Computed values

Y2MnAl3 (P63/mmc)
functional: DFT (r2SCAN)
⟨q_Bader⟩(Y): 1.41 e
⟨q_Bader⟩(Mn): -0.69 e
⟨q_Bader⟩(Al): -0.71 e

SrPt2Al3 (C2/m)
functional: DFT (r2SCAN)
⟨q_Bader⟩(Sr): 1.39 e
⟨q_Bader⟩(Pt): -3.19 e
⟨q_Bader⟩(Al): 1.66 e

V5Mn4Co (P4/mmm)
functional: DFT (r2SCAN)
⟨q_Bader⟩(V): 0.68 e
⟨q_Bader⟩(Mn): -0.61 e
⟨q_Bader⟩(Co): -0.98 e

Mg3IrO6 (R-3)
functional: DFT (r2SCAN)
⟨q_Bader⟩(Mg): 1.77 e
⟨q_Bader⟩(Ir): 2.32 e
⟨q_Bader⟩(O): -1.27 e

Rb4PbO4 (P-1)
functional: DFT (r2SCAN)
⟨q_Bader⟩(Rb): 0.83 e
⟨q_Bader⟩(Pb): 1.77 e
⟨q_Bader⟩(O): -1.27 e

Ba2EuCl7 (P21/c)
functional: r²SCAN+rVV10
⟨q_Bader⟩(Ba): 1.63 e
⟨q_Bader⟩(Eu): 2.01 e
⟨q_Bader⟩(Cl): -0.75 e

Ti6Bi2As (P-62m)
functional: DFT (r2SCAN)
⟨q_Bader⟩(Ti): 0.93 e
⟨q_Bader⟩(Bi): -1.65 e
⟨q_Bader⟩(As): -2.27 e

Ba7GeN6 (Pbcn)
functional: DFT (r2SCAN)
⟨q_Bader⟩(Ba): 1.28 e
⟨q_Bader⟩(Ge): 1.74 e
⟨q_Bader⟩(N): -1.78 e